crystal & space group & case & functional & remark & hole capture cross-section σ_p at 300 K via direct multiphonon emission, defect charge q = 0 before capture [cm²] & hole capture cross-section σ_p at 150 K via direct multiphonon emission, defect charge q = 0 before capture [cm²] & hole capture cross-section σ_p at 450 K via direct multiphonon emission, defect charge q = 0 before capture [cm²] & C_p (300 K, direct multiphonon capture, defect charge q = 0 before capture) [cm³/s] & activation energy of the hole capture cross section near 300 K for charge state 0 [eV] \\
\hline
diamond cubic Si & Fd3̄m, #227 & (As_Si–As_Si) defect complex, total magnetization (μB): 1 for q = +1, 0 for q = 0 & HSE06 + one-dimensional multiphonon theory & it has rearranged away from the named sites; the pair isn't bound at some charges; one vibration describes it poorly; from an extrapolated curve; such values missed their lab check badly, and real capture can be far faster & 2.1e-15 & 3.6e-15 & 1.4e-15 & 3.2e-08 & -0.03 \\